Within r2SCAN meta-GGA, MoTiIrAl6 (space group P2) (at 7.5 GPa) is found to have a density of states within about 0.2 eV of the Fermi level of 0.463 states/eV per atom.
tetragonal CoIrAl$_{2}$ (space group P4/mmm, no. 123) was studied in DFT (PBE), where its density of states within about 0.2 eV of the Fermi level equals 0.277 states/eV per atom, its mean Fermi velocity equals 4.587 10⁵ m/s, its spin polarisation near the Fermi level equals 28.58 % and its largest spin moment on one atom equals 0.354 μB.
Within vdW-DF2, orthorhombic W$_{5}$Mo$_{2}$ (space group Fmmm, no. 69) is found to have a density of states within about 0.2 eV of the Fermi level of 0.556 states/eV per atom.
Within DFT (PBEsol), NbMoIr6 (space group P-6m2) is found to have a density of states within about 0.2 eV of the Fermi level of 0.468 states/eV per atom.
monoclinic HfTi$_{3}$Si$_{2}$Ge$_{2}$ (space group Pm, no. 6) (at p = 3 GPa) was studied in vdW-DF-cx, where its density of states within about 0.2 eV of the Fermi level equals 0.279 states/eV per atom.
Within DFT (PBEsol), beta-MoGe$_{2}$ (space group I4/mmm, no. 139) is found to have a density of states within about 0.2 eV of the Fermi level of 0.236 states/eV per atom and a mean Fermi velocity of 3.976 10⁵ m/s.
Within SCAN, orthorhombic PtPdSi$_{2}$ (space group Pmn2$_{1}$, no. 31) (+0.8% (100) biaxial strain) is found to have a density of states within about 0.2 eV of the Fermi level of 0.228 states/eV per atom.
Within DFT-LDA, hexagonal WVSe$_{4}$ (space group P$\bar{6}$m2, no. 187) (using the WMoSe$_{4}$ cell parameters) is found to have a density of states within about 0.2 eV of the Fermi level of 0.395 states/eV per atom, a spin polarisation near the Fermi level of -13.43 % and a largest spin moment on one atom of 0.645 μB.
hexagonal Th$_{2}$PdAu$_{3}$ (space group P$\bar{6}$m2, no. 187) was studied in DFT (PBEsol), where its density of states within about 0.2 eV of the Fermi level equals 0.776 states/eV per atom.
tetragonal CuS (space group P4$_{2}$/mmc, no. 131) (+3% axial strain in the [110] direction) was studied in PW91, where its density of states within about 0.2 eV of the Fermi level equals 0.390 states/eV per atom and its mean Fermi velocity equals 6.222 10⁵ m/s.
Within DFT (PBE), orthorhombic ordered Ta$_{0.75}$Nb$_{0.25}$Si (space group Pmmm, no. 47) is found to have a density of states within about 0.2 eV of the Fermi level of 0.590 states/eV per atom.
trigonal PdAgCoIn (space group P3m1, no. 156) was studied in DFT (PBE) (remark: doubtful), where its density of states within about 0.2 eV of the Fermi level equals 0.964 states/eV per atom and its spin polarisation near the Fermi level equals -61.00 %.
rhombohedral TaW$_{6}$Mo (space group R$\bar{3}$m, no. 166) (+2.25% shear, axes [0001] and [1$\bar{1}$00]) was studied in DFT (PBEsol), where its density of states within about 0.2 eV of the Fermi level equals 0.393 states/eV per atom, its energy relative to the unstrained cell equals 3.832 meV/atom and its shear stress equals 3.459 GPa.
A sheet of TiSe2 was studied in DFT (PBEsol), where its density of states within about 0.2 eV of the Fermi level equals 0.308 states/eV per atom and its mean in-plane Young's modulus of the sheet equals 61.73 N/m.
orthorhombic ordered Si$_{0.5}$Sn$_{0.5}$ (space group Pmma, no. 51) (-1.5% (001) biaxial strain) was studied in r2SCAN meta-GGA (remark: doubtful), where its density of states within about 0.2 eV of the Fermi level equals 0.050 states/eV per atom.
Within DFT (PBEsol), monoclinic Pt$_{5}$CoSi$_{2}$Ge (space group Pm, no. 6) (+2% biaxial strain parallel to (001), zero out-of-plane strain) is found to have a density of states within about 0.2 eV of the Fermi level of 0.523 states/eV per atom, a spin polarisation near the Fermi level of -34.81 %, a largest spin moment on one atom of 0.573 μB, an energy relative to the unstrained cell of 14.67 meV/atom and a mean in-plane stress, positive in tension of 8.143 GPa.